Relaxed structures from a DFT study of interstitial Au in MgZn7Se8 (F-43m)

They can include metastable forms and reference structures, such as a clean host or a free molecule. Learned potentials proposed many of the starting structures, and made any amorphous part.

A periodic cell (AuMg8Se64Zn56, charge +1), relaxed in r2SCAN:
129
Lattice="-11.4043 0 11.4043 0 11.4043 11.4043 -11.4043 11.4043 0" pbc="T T T"
Zn -8.537 8.545 0.008
Zn -5.694 2.859 2.838
Zn -8.539 5.708 2.845
Zn -0.013 2.877 2.872
Zn -11.406 8.559 2.856
Se -4.238 4.269 4.265
Se -7.111 7.139 4.274
Se -9.964 9.975 4.274
Se -12.799 12.811 4.256
Zn -2.739 2.888 5.627
Zn -5.567 5.793 5.627
Zn -8.543 8.568 5.705
Zn -11.373 11.407 5.704
Se -7.357 4.559 6.86
Se -15.444 12.725 7.029
Se -4.233 7.149 7.144
Se -10.013 7.224 7.134
Se -12.799 9.956 7.11
Se -9.959 12.83 7.129
Se -7.152 9.948 7.161
Se -12.826 15.653 7.162
Zn -0.008 8.539 8.533
Zn -16.23 14.262 8.546
Zn -14.133 17.195 8.529
Au -7.254 2.905 8.609
Zn -14.254 5.703 8.555
Zn -8.664 5.827 8.568
Zn -17.099 8.541 8.559
Zn -11.418 8.577 8.578
Zn -5.694 8.576 8.552
Zn -14.14 11.327 8.593
Zn -8.54 11.408 8.557
Zn -11.363 14.259 8.556
Se -7.161 7.17 9.93
Se -9.931 9.948 9.947
Se -9.999 4.282 9.988
Se -12.83 7.129 9.981
Se -15.643 9.963 9.973
Se -4.269 9.982 9.979
Se -7.119 12.834 9.979
Se -12.822 12.86 9.955
Se -9.959 15.684 9.983
Se -12.793 18.564 10.01
Se -15.427 15.779 10.086
Se -18.747 12.559 10.264
Zn -14.254 2.855 11.402
Mg -17.096 5.698 11.403
Zn -11.422 5.727 11.428
Mg -5.752 5.707 11.411
Zn -14.232 8.539 11.425
Zn -8.543 8.566 11.411
Zn -2.865 8.563 11.417
Mg -11.373 11.39 11.422
Zn -5.697 11.412 11.403
Mg -0.026 11.394 11.413
Zn -8.54 14.257 11.407
Zn -11.368 17.113 11.412
Zn -16.966 11.321 11.503
Zn -14.129 14.227 11.498
Zn -20.063 14.266 11.526
Se -12.83 4.275 12.832
Se -9.961 7.13 12.833
Se -18.513 9.968 12.85
Se -7.117 9.983 12.833
Se -4.271 12.835 12.833
Se -9.963 18.542 12.844
Se -15.645 7.16 12.864
Se -12.848 9.944 12.868
Se -21.417 12.835 12.925
Se -15.636 12.842 12.858
Se -9.931 12.865 12.866
Se -18.567 15.63 12.873
Se -12.792 15.71 12.867
Se -7.152 15.652 12.867
Se -15.665 18.555 12.852
Se -12.879 21.343 12.878
Zn -14.231 5.723 14.239
Zn -11.41 14.237 14.244
Zn -17.086 8.552 14.264
Zn -11.384 8.558 14.259
Zn -5.699 8.555 14.255
Zn -19.948 11.409 14.268
Zn -14.226 11.388 14.279
Zn -8.543 11.407 14.252
Zn -2.863 11.404 14.257
Zn -17.099 14.256 14.279
Zn -19.948 17.114 14.266
Zn -14.269 17.123 14.264
Se -12.847 7.165 15.648
Se -7.162 12.887 15.648
Se -10.002 15.678 15.594
Se -12.877 18.578 15.644
Se -15.64 9.948 15.653
Se -9.96 9.982 15.686
Se -12.822 12.83 15.687
Se -18.555 12.861 15.653
Se -21.336 15.649 15.65
Se -15.673 15.68 15.685
Se -18.52 18.533 15.687
Se -15.663 21.359 15.656
Zn -8.65 14.253 17.002
Mg -11.374 5.718 17.094
Zn -14.226 8.576 17.091
Mg -17.096 11.408 17.111
Zn -11.408 11.395 17.099
Mg -5.758 11.391 17.095
Zn -19.944 14.261 17.108
Zn -14.252 14.256 17.111
Zn -17.102 17.106 17.114
Mg -11.43 17.115 17.101
Zn -19.946 19.956 17.108
Zn -14.267 19.961 17.103
Se -12.824 9.982 18.537
Se -9.985 12.824 18.536
Se -18.525 15.68 18.537
Se -15.675 18.535 18.537
Se -15.641 12.865 18.566
Se -12.864 15.649 18.567
Se -21.336 18.567 18.566
Se -18.567 21.349 18.591
Zn -14.253 11.412 19.957
Zn -17.097 14.258 19.958
Zn -11.429 14.255 19.957
Zn -19.944 17.111 19.958
Zn -20.05 22.701 19.964
Se -15.64 15.648 21.35
Se -12.863 12.862 21.354
Se -18.554 18.567 21.356
Se -21.406 21.29 21.382

A periodic cell (AuMg4Se32Zn28, net moment 1 μB), relaxed in r2SCAN with forces of up to 0.12 eV/Å left:
65
Lattice="0 11.4043 0 -11.4043 0 0 0 0 11.4043" pbc="T T T"
Zn -2.888 2.877 0.018
Zn -8.598 8.565 0.029
Zn -5.731 11.399 0.037
Zn -2.777 8.45 0.086
Se -4.296 1.445 1.418
Se -9.978 1.463 1.413
Se -7.196 4.248 1.411
Se -1.452 4.296 1.429
Se -10.022 7.12 1.42
Se -7.168 9.977 1.425
Se -4.261 7.111 1.458
Se -1.435 9.936 1.461
Zn -0.025 2.848 2.818
Zn -5.725 2.883 2.797
Zn -8.582 5.692 2.817
Zn -5.731 8.522 2.801
Zn -8.619 11.395 2.811
Zn -2.861 11.399 2.806
Zn -2.85 5.733 2.885
Zn -0.045 8.522 2.877
Se -7.275 1.548 4.139
Se -4.31 9.976 4.126
Se -1.418 1.403 4.238
Se -10.008 4.278 4.205
Se -4.291 4.268 4.223
Se -7.13 7.088 4.237
Se -9.992 9.96 4.233
Se -1.564 7.249 4.3
Mg -5.846 0.088 5.518
Zn -2.812 2.884 5.613
Zn -8.601 8.49 5.621
Zn -8.63 2.894 5.671
Zn -5.732 5.635 5.668
Mg -0.064 5.747 5.659
Zn -11.367 11.402 5.666
Zn -3.019 8.692 5.819
Se -9.985 1.442 7.101
Se -4.265 1.59 7.073
Se -1.43 4.217 7.123
Se -7.175 4.264 7.102
Se -4.279 6.966 7.124
Se -9.951 7.122 7.13
Se -7.322 9.944 7.08
Se -1.304 9.976 7.123
Au -4.642 10.284 7.445
Zn -8.596 0.003 8.531
Zn -11.385 2.855 8.523
Zn -5.739 2.863 8.53
Zn -2.816 5.615 8.546
Zn -8.585 5.672 8.526
Zn -11.363 8.514 8.548
Zn -2.723 0.011 8.595
Zn -5.673 8.353 8.647
Se -7.123 1.395 9.946
Se -4.263 4.227 9.932
Se -9.953 9.936 9.942
Se -1.458 1.513 9.953
Se -9.98 4.26 9.967
Se -7.231 7.134 9.968
Se -1.413 7.093 9.952
Se -4.235 9.916 10.195
Zn -8.554 2.818 11.369
Mg -5.713 5.687 11.384
Zn -0.013 5.672 11.392
Mg -0.022 11.391 11.375

A periodic cell (AuMg4Se32Zn28, net moment 1 μB), relaxed in r2SCAN with forces of up to 0.15 eV/Å left:
65
Lattice="0 11.4043 0 -11.4043 0 0 0 0 11.4043" pbc="T T T"
Zn -2.813 8.526 0.012
Zn -8.67 8.714 0.051
Au -7.753 6.556 0.838
Se -4.231 1.38 1.426
Se -7.014 4.005 1.449
Se -1.441 4.22 1.415
Se -4.181 7.106 1.436
Se -7.12 10.04 1.439
Se -9.932 1.427 1.458
Se -10.306 7.201 1.487
Se -1.476 9.975 1.457
Zn -0.021 2.795 2.823
Zn -5.751 8.45 2.771
Zn -8.541 0.016 2.888
Zn -5.581 2.738 2.948
Zn -2.818 5.668 2.857
Zn -2.864 11.37 2.873
Zn -8.543 5.67 3.006
Zn -0.13 8.659 2.98
Se -9.943 4.175 4.229
Se -4.268 9.872 4.19
Se -7.134 1.426 4.282
Se -1.412 1.384 4.281
Se -4.229 4.258 4.311
Se -1.48 7.132 4.289
Se -9.955 9.98 4.312
Se -7.091 7.119 4.365
Zn -8.531 2.813 5.71
Zn -2.807 2.818 5.717
Mg -11.374 5.679 5.68
Zn -5.676 5.665 5.742
Zn -8.536 8.54 5.744
Zn -2.881 8.536 5.688
Mg -5.66 11.348 5.677
Zn -11.388 11.39 5.731
Se -9.964 1.422 7.135
Se -4.203 1.402 7.132
Se -7.1 4.21 7.117
Se -1.397 4.208 7.145
Se -4.236 7.098 7.118
Se -1.426 9.947 7.105
Se -9.938 7.128 7.154
Se -7.133 9.947 7.155
Zn -5.674 2.776 8.52
Zn -8.527 5.65 8.509
Zn -2.809 5.665 8.5
Zn -0.027 8.495 8.52
Zn -5.593 8.61 8.494
Zn -8.525 11.399 8.523
Zn -2.818 11.373 8.549
Zn -11.367 2.847 8.583
Se -7.041 7.119 9.739
Se -1.414 1.418 9.928
Se -4.147 4.137 9.86
Se -1.442 7.097 9.944
Se -9.961 9.936 9.876
Se -7.105 1.384 9.951
Se -9.943 4.278 10.002
Se -4.23 9.974 9.993
Mg -5.535 5.589 11.31
Zn -8.527 2.79 11.393
Zn -2.819 2.769 11.394
Zn -0.06 5.671 11.392
Mg -11.381 11.376 11.402
Zn -5.673 11.4 11.401

A periodic cell (AuMg4Se32Zn28, charge -1), relaxed in r2SCAN:
65
Lattice="0 11.4043 0 -11.4043 0 0 0 0 11.4043" pbc="T T T"
Mg -0.246 0.235 0.212
Se -4.625 1.363 1.297
Se -7.157 4.283 1.423
Se -9.892 7.148 1.409
Se -4.267 7.149 1.45
Se -1.397 9.69 1.379
Se -7.142 9.914 1.417
Se -9.777 1.472 1.495
Au -1.706 2.014 1.648
Se -1.238 4.603 1.567
Zn -2.702 11.384 2.603
Zn -5.756 2.862 2.815
Zn -8.466 5.767 2.82
Zn -5.644 8.592 2.84
Zn -2.844 5.776 2.884
Zn -11.358 8.462 2.868
Zn -8.482 11.368 2.862
Zn -11.165 2.901 2.995
Se -4.147 10.032 4.144
Se -4.25 4.253 4.236
Se -7.144 1.466 4.26
Se -9.797 4.351 4.321
Se -7.057 7.168 4.273
Se -1.452 7.188 4.303
Se -9.95 9.958 4.267
Se -1.288 1.447 4.481
Mg -5.667 11.389 5.649
Zn -2.82 2.842 5.715
Zn -8.483 2.857 5.734
Zn -5.661 5.687 5.662
Mg -11.367 5.756 5.723
Zn -8.517 8.558 5.694
Zn -2.856 8.599 5.664
Zn -11.328 11.366 5.777
Se -9.909 1.442 7.122
Se -4.269 1.465 7.126
Se -7.091 4.32 7.127
Se -1.441 4.286 7.125
Se -4.27 7.148 7.077
Se -1.397 9.925 7.1
Se -7.145 9.964 7.145
Se -9.915 7.217 7.189
Zn -2.886 11.322 8.422
Zn -11.377 2.879 8.475
Zn -5.702 2.863 8.521
Zn -8.547 5.717 8.55
Zn -2.82 5.733 8.487
Zn -5.71 8.535 8.516
Zn -11.369 8.614 8.606
Zn -8.591 11.374 8.559
Se -1.468 1.398 9.671
Se -7.156 1.439 9.885
Se -4.239 4.285 9.886
Se -1.404 7.117 9.911
Se -7.176 7.193 9.929
Se -4.287 9.949 9.935
Se -9.968 4.279 9.953
Se -10.034 10.076 10.035
Zn -3.091 2.555 11.095
Zn -2.876 8.455 11.34
Zn -5.874 11.308 11.288
Zn -8.514 2.852 11.371
Mg -5.707 5.722 11.374
Zn -11.343 5.778 11.363
Zn -8.602 8.608 11.359

A periodic cell (AuMg4Se32Zn28, charge -1), relaxed in r2SCAN with forces of up to 0.15 eV/Å left:
65
Lattice="0 11.4043 0 -11.4043 0 0 0 0 11.4043" pbc="T T T"
Zn -2.858 2.842 0.031
Mg -5.672 5.686 0.014
Se -4.258 1.402 1.406
Se -7.179 4.276 1.423
Se -1.411 4.285 1.414
Se -9.954 7.103 1.381
Se -7.12 9.978 1.436
Se -1.492 9.982 1.401
Se -9.922 1.452 1.46
Se -4.21 7.157 1.455
Zn -5.595 2.97 2.723
Zn -0.16 8.412 2.662
Zn -11.378 2.86 2.838
Zn -2.838 0.002 2.883
Zn -8.546 5.717 2.878
Zn -2.854 5.67 2.859
Zn -5.671 8.553 2.85
Zn -8.571 11.372 2.932
Se -10.18 9.791 4.026
Se -7.015 1.603 4.079
Se -9.919 4.23 4.249
Se -1.49 7.126 4.241
Se -1.385 1.429 4.274
Se -4.263 4.292 4.29
Se -7.128 7.174 4.283
Se -4.25 9.968 4.262
Zn -11.288 0.025 5.702
Zn -8.556 2.752 5.724
Zn -2.843 2.82 5.696
Mg -11.36 5.724 5.694
Zn -5.731 5.714 5.704
Zn -2.834 8.581 5.703
Zn -8.5 8.724 5.719
Mg -5.824 11.377 5.724
Au -8.618 11.348 5.782
Se -4.252 1.438 7.134
Se -7.12 4.261 7.122
Se -1.496 4.302 7.122
Se -4.213 7.08 7.109
Se -9.895 7.207 7.128
Se -1.382 10.002 7.102
Se -10.185 1.694 7.327
Se -6.85 9.719 7.393
Zn -8.51 11.393 8.399
Zn -5.673 2.852 8.55
Zn -8.544 5.712 8.524
Zn -11.371 8.566 8.531
Zn -2.839 11.398 8.521
Zn -2.824 5.714 8.55
Zn -0.18 3.04 8.703
Zn -5.489 8.361 8.742
Se -7.126 1.419 9.935
Se -4.211 4.246 9.946
Se -9.902 9.971 9.897
Se -1.502 1.454 9.982
Se -9.963 4.32 10.002
Se -7.156 7.101 9.997
Se -1.395 7.14 9.964
Se -4.211 9.991 10.025
Mg -11.365 0.004 11.375
Zn -8.547 2.826 11.381
Zn -11.381 5.714 11.394
Zn -8.541 8.578 11.383
Zn -2.822 8.554 11.394
Zn -5.729 11.396 11.387

A periodic cell (AuMg4Se32Zn28, charge +1), relaxed in r2SCAN:
65
Lattice="0 11.4043 0 -11.4043 0 0 0 0 11.4043" pbc="T T T"
Mg -0.042 0.043 0.038
Mg -5.735 5.744 0.019
Zn -2.844 8.537 0.002
Se -4.464 1.348 1.405
Se -1.363 4.477 1.357
Se -9.964 7.14 1.413
Se -7.129 9.967 1.411
Se -9.912 1.465 1.456
Se -7.173 4.262 1.454
Se -4.256 7.182 1.456
Se -1.47 9.934 1.467
Au -2.154 2.177 2.149
Zn -8.524 0.002 2.84
Zn -8.553 5.717 2.842
Zn -5.733 8.533 2.844
Zn -0.005 8.536 2.84
Zn -11.218 2.903 2.91
Zn -5.756 2.873 2.869
Zn -2.865 5.76 2.86
Zn -2.93 11.213 2.932
Se -4.25 4.262 4.246
Se -9.924 9.933 4.231
Se -7.177 1.462 4.253
Se -9.916 4.304 4.309
Se -7.121 7.108 4.274
Se -1.46 7.182 4.252
Se -4.328 9.89 4.323
Se -1.409 1.347 4.461
Mg -5.742 0.025 5.738
Zn -8.542 2.842 5.722
Zn -5.682 5.678 5.677
Mg -0.022 5.744 5.731
Zn -8.528 8.527 5.707
Zn -2.85 8.533 5.728
Zn -2.874 2.873 5.754
Zn -11.26 11.263 5.756
Se -9.962 1.418 7.128
Se -7.115 4.279 7.109
Se -4.279 7.108 7.116
Se -1.416 9.967 7.125
Se -4.258 1.462 7.174
Se -1.458 4.262 7.17
Se -9.941 7.177 7.17
Se -7.175 9.942 7.172
Zn -2.844 0.003 8.52
Zn -11.401 2.848 8.519
Zn -5.728 2.842 8.538
Zn -8.525 5.716 8.522
Zn -2.847 5.718 8.549
Zn -5.71 8.527 8.525
Zn -11.39 8.569 8.564
Zn -8.573 11.381 8.57
Se -1.46 1.466 9.909
Se -9.922 4.246 9.918
Se -4.315 4.305 9.91
Se -7.174 7.177 9.937
Se -4.235 9.934 9.921
Se -7.132 1.418 9.959
Se -1.418 7.139 9.961
Se -9.986 9.978 9.98
Zn -2.913 2.907 11.212
Zn -11.256 5.77 11.252
Zn -5.758 11.264 11.258
Zn -8.523 2.85 11.397
Zn -8.569 8.57 11.384

A periodic cell (AuMg8Se64Zn56, charge -1), relaxed in r2SCAN:
129
Lattice="-11.4043 0 11.4043 0 11.4043 11.4043 -11.4043 11.4043 0" pbc="T T T"
Zn -5.694 2.846 2.848
Zn -8.523 5.727 2.843
Zn -11.397 8.555 2.846
Se -4.273 4.272 4.272
Se -7.118 7.147 4.288
Se -9.97 9.978 4.27
Se -12.822 12.827 4.265
Zn -2.849 2.846 5.693
Zn -8.52 2.853 5.718
Mg -11.405 5.734 5.723
Zn -5.695 5.713 5.695
Zn -14.242 8.545 5.697
Zn -8.552 8.569 5.717
Zn -11.399 11.403 5.699
Zn -8.543 14.241 5.703
Se -7.122 4.305 7.127
Se -4.287 7.147 7.119
Se -12.817 9.951 7.101
Se -9.959 12.821 7.108
Se -15.667 12.863 7.132
Se -12.872 15.662 7.135
Se -9.945 7.199 7.185
Se -7.176 9.967 7.177
Zn -11.389 2.857 8.541
Zn -5.713 2.854 8.525
Zn -2.846 5.724 8.524
Zn -14.272 11.362 8.478
Zn -5.704 14.241 8.541
Zn -11.385 14.267 8.491
Zn -8.553 5.729 8.554
Zn -11.375 8.619 8.608
Zn -5.717 8.568 8.552
Zn -8.604 11.386 8.603
Se -12.863 12.84 9.742
Se -12.81 7.098 9.941
Se -7.183 7.197 9.948
Se -18.564 12.835 9.922
Se -15.682 15.69 9.9
Se -12.831 18.555 9.942
Se -9.966 4.278 9.967
Se -15.686 9.949 9.954
Se -4.27 9.979 9.969
Se -7.11 12.821 9.959
Se -9.963 15.67 9.962
Se -10.055 10.07 10.056
Zn -14.323 14.198 11.214
Zn -17.222 11.34 11.33
Zn -8.541 2.856 11.388
Zn -11.396 5.701 11.395
Mg -5.719 5.73 11.404
Zn -14.278 8.461 11.351
Zn -8.609 8.618 11.374
Zn -2.847 8.555 11.394
Zn -5.7 11.403 11.397
Zn -8.495 14.267 11.384
Mg -5.701 17.09 11.388
Zn -11.355 17.186 11.355
Mg -11.638 11.615 11.633
Se -15.959 12.786 12.749
Se -12.821 4.265 12.82
Se -9.944 7.101 12.81
Se -12.834 9.689 12.822
Se -18.562 9.933 12.829
Se -7.103 9.953 12.816
Se -4.266 12.827 12.821
Se -21.337 12.858 12.848
Se -18.581 15.668 12.844
Se -12.78 15.919 12.793
Se -9.944 18.556 12.83
Se -12.85 21.35 12.849
Se -15.667 7.125 12.861
Se -9.752 12.847 12.867
Se -7.137 15.66 12.871
Se -15.655 18.583 12.851
Au -13.16 13.231 13.174
Zn -14.249 5.69 14.246
Zn -8.543 5.703 14.243
Zn -5.699 8.545 14.24
Zn -17.095 8.55 14.248
Zn -14.202 11.235 14.157
Zn -19.946 11.401 14.249
Zn -22.791 14.252 14.246
Zn -17.159 14.251 14.236
Zn -14.243 17.143 14.243
Zn -14.247 22.803 14.245
Zn -11.36 8.467 14.272
Zn -8.483 11.365 14.269
Zn -11.204 14.213 14.341
Se -15.64 9.946 15.638
Se -21.335 15.641 15.641
Se -15.649 15.639 15.648
Se -15.639 21.341 15.637
Se -12.863 7.126 15.663
Se -9.958 9.95 15.68
Se -18.578 12.854 15.656
Se -7.134 12.863 15.666
Se -9.888 15.7 15.694
Se -18.511 18.511 15.672
Se -12.851 18.583 15.656
Se -12.748 12.799 15.951
Zn -14.25 8.551 17.09
Mg -17.104 11.408 17.104
Mg -22.794 17.092 17.102
Zn -17.068 17.067 17.066
Zn -19.942 19.933 17.092
Mg -17.099 22.787 17.098
Zn -11.334 11.346 17.211
Zn -14.233 14.254 17.157
Se -18.513 15.671 18.511
Se -15.674 18.51 18.509
Se -12.83 9.937 18.555
Se -9.924 12.835 18.563
Se -15.655 12.855 18.575
Se -12.844 15.669 18.582
Se -21.337 18.549 18.555
Se -18.556 21.327 18.552
Zn -14.25 11.402 19.943
Zn -19.943 17.087 19.941
Zn -14.245 17.106 19.945
Zn -22.802 19.943 19.946
Zn -17.097 19.932 19.937
Zn -19.947 22.787 19.943
Se -12.848 12.858 21.336
Se -15.642 15.639 21.333
Se -18.558 18.548 21.335
Se -21.34 21.334 21.336
Zn -14.247 14.251 22.789
Zn -19.95 19.942 22.797
Mg -22.792 22.805 22.791

A periodic cell (AuMg8Se64Zn56, net moment 1 μB), relaxed in r2SCAN:
129
Lattice="-11.4043 0 11.4043 0 11.4043 11.4043 -11.4043 11.4043 0" pbc="T T T"
Zn -8.525 5.727 2.839
Zn -2.85 5.695 2.849
Zn -5.718 8.533 2.839
Zn -11.402 8.558 2.848
Zn -8.556 11.401 2.844
Zn -5.694 2.852 2.852
Se -4.279 4.279 4.279
Se -7.135 7.141 4.296
Se -9.979 9.979 4.273
Se -12.83 12.83 4.271
Zn -8.525 2.843 5.725
Zn -2.852 2.852 5.694
Mg -11.416 5.734 5.733
Zn -5.704 5.709 5.703
Zn -2.84 8.534 5.716
Zn -14.25 8.553 5.699
Zn -8.566 8.572 5.721
Zn -11.406 11.407 5.699
Mg -5.723 11.417 5.724
Zn -8.552 14.248 5.698
Se -7.136 4.3 7.136
Se -4.295 7.142 7.134
Se -12.825 9.965 7.115
Se -9.969 12.825 7.115
Se -15.66 12.867 7.144
Se -12.87 15.658 7.145
Se -9.955 7.191 7.187
Se -7.184 9.962 7.184
Zn -5.724 2.844 8.526
Zn -2.84 5.727 8.525
Zn -14.271 11.381 8.501
Zn -11.385 14.272 8.505
Zn -11.398 2.846 8.556
Zn -14.248 5.699 8.552
Zn -8.567 5.725 8.567
Zn -11.395 8.6 8.595
Zn -5.722 8.572 8.565
Zn -8.592 11.404 8.591
Zn -2.845 11.402 8.556
Zn -5.699 14.248 8.552
Se -12.866 12.861 9.821
Se -15.675 9.942 9.946
Se -18.554 12.824 9.945
Se -15.701 15.703 9.895
Se -9.977 4.273 9.977
Se -12.821 7.114 9.964
Se -7.186 7.191 9.955
Se -10.024 10.032 10.024
Se -4.273 9.979 9.979
Se -7.115 12.825 9.969
Se -9.951 15.672 9.951
Se -12.828 18.551 9.952
Zn -14.316 14.275 11.207
Zn -17.192 11.313 11.313
Zn -11.324 17.184 11.324
Zn -8.556 2.846 11.397
Zn -11.405 5.699 11.404
Mg -5.732 5.733 11.416
Zn -14.269 8.5 11.379
Zn -8.596 8.6 11.394
Zn -2.848 8.558 11.401
Zn -5.699 11.407 11.406
Zn -8.506 14.272 11.384
Mg -11.535 11.537 11.535
Se -12.829 4.269 12.829
Se -9.965 7.114 12.821
Se -18.555 9.946 12.826
Se -7.114 9.965 12.824
Se -15.898 12.779 12.765
Se -4.271 12.83 12.83
Se -12.782 15.892 12.782
Se -9.952 18.551 12.828
Se -15.659 7.143 12.866
Se -12.859 9.815 12.857
Se -21.348 12.856 12.855
Se -9.82 12.86 12.866
Se -18.582 15.653 12.852
Se -7.145 15.657 12.87
Se -15.656 18.581 12.854
Se -12.859 21.348 12.858
Au -13.278 13.305 13.283
Zn -8.553 5.699 14.247
Zn -5.7 8.553 14.249
Zn -11.381 8.5 14.268
Zn -14.282 11.224 14.27
Zn -8.5 11.38 14.27
Zn -2.848 11.402 14.252
Zn -22.804 14.253 14.25
Zn -17.153 14.255 14.251
Zn -11.201 14.267 14.326
Zn -14.256 17.152 14.255
Se -21.344 15.641 15.641
Se -15.647 15.643 15.648
Se -15.643 21.345 15.643
Se -12.866 7.142 15.659
Se -15.687 9.91 15.687
Se -9.946 9.942 15.675
Se -18.579 12.853 15.652
Se -7.143 12.866 15.661
Se -9.893 15.704 15.703
Se -18.509 18.505 15.668
Se -12.855 18.581 15.656
Se -12.765 12.778 15.9
Mg -22.798 17.097 17.1
Zn -17.076 17.07 17.076
Zn -19.928 19.922 17.099
Mg -17.1 22.795 17.101
Zn -11.313 11.312 17.191
Zn -14.251 14.256 17.153
Se -18.512 15.665 18.512
Se -15.668 18.506 18.51
Se -12.826 9.946 18.554
Se -9.945 12.824 18.554
Se -15.652 12.854 18.579
Se -12.852 15.653 18.582
Se -21.337 18.55 18.555
Se -18.554 21.33 18.554
Zn -19.931 17.095 19.931
Zn -22.791 19.945 19.95
Zn -17.1 19.923 19.928
Zn -19.949 22.783 19.948
Se -12.855 12.856 21.349
Se -15.642 15.641 21.344
Se -18.555 18.549 21.338
Se -21.342 21.338 21.342
Zn -14.251 14.252 22.803
Mg -17.1 17.096 22.799
Zn -19.95 19.944 22.791
Mg -22.801 22.799 22.802

A periodic cell (AuMg4Se32Zn28, charge +1), relaxed in r2SCAN with forces of up to 0.11 eV/Å left:
65
Lattice="0 11.4043 0 -11.4043 0 0 0 0 11.4043" pbc="T T T"
Mg -11.389 0.023 0.023
Zn -8.573 2.83 0.032
Zn -2.833 2.87 0.027
Zn -0.023 5.683 0.03
Se -4.117 7.066 1.327
Se -7.243 10.11 1.276
Se -4.295 1.456 1.416
Se -10.001 7.146 1.422
Se -1.439 9.935 1.446
Se -9.947 1.454 1.509
Se -7.144 4.227 1.452
Se -1.433 4.279 1.478
Zn -5.674 8.602 2.096
Zn -2.777 0.087 2.727
Zn -8.648 5.612 2.742
Zn -8.584 0.018 2.94
Zn -5.715 2.848 2.887
Zn -0.007 2.843 2.89
Zn -2.838 5.672 2.946
Zn -0.011 8.552 2.883
Se -1.429 1.422 4.294
Se -7.156 1.456 4.279
Se -9.952 4.228 4.269
Se -4.293 4.265 4.316
Se -1.461 7.169 4.278
Se -9.989 9.962 4.313
Au -5.779 8.577 4.526
Se -3.974 10.193 4.472
Se -7.44 6.825 4.56
Zn -8.558 2.842 5.736
Zn -2.855 2.837 5.734
Mg -11.401 5.699 5.719
Zn -0.007 11.402 5.731
Mg -5.719 0.062 5.799
Zn -5.7 5.595 5.83
Zn -2.754 8.536 5.828
Zn -8.682 8.55 5.839
Se -9.991 1.432 7.142
Se -4.232 1.485 7.225
Se -7.154 4.218 7.222
Se -1.449 4.235 7.162
Se -4.269 7.117 7.17
Se -7.175 9.937 7.198
Se -1.379 9.998 7.212
Se -10.014 7.122 7.266
Zn -8.576 0.016 8.569
Zn -2.831 0.028 8.586
Zn -5.689 2.845 8.61
Zn -0.011 2.851 8.576
Zn -8.58 5.67 8.606
Zn -2.833 5.67 8.569
Zn -5.708 8.543 8.585
Zn -0.009 8.554 8.622
Se -7.154 1.448 9.974
Se -1.451 1.472 9.986
Se -4.219 4.233 9.963
Se -9.998 4.256 10.025
Se -1.414 7.1 9.981
Se -7.172 7.153 9.959
Se -9.965 9.972 9.955
Se -4.269 9.989 9.973
Zn -5.68 0.066 11.328
Zn -8.616 8.53 11.345
Zn -2.79 8.582 11.329
Mg -5.719 5.658 11.357
